Computed values

formula & case & functional & remark & energy of formation from H₂O(g) and H₂(g) [eV] & ΔE_ads relative to the clean surface (positive = weaker adsorption) [eV] \\
\hline
adsorbed O atom on F-precovered Mo(110), F precoverage 10.7 × 10¹⁴ cm⁻² & slab area 1.12 × 10⁻¹⁴ cm² per cell & optB88-vdW//rev-vdW-DF2 & the same calculation in rev-vdW-DF2 missed its lab check on clean surfaces; the layer has a lower arrangement that the search missed & -1.64 & 0.28 \\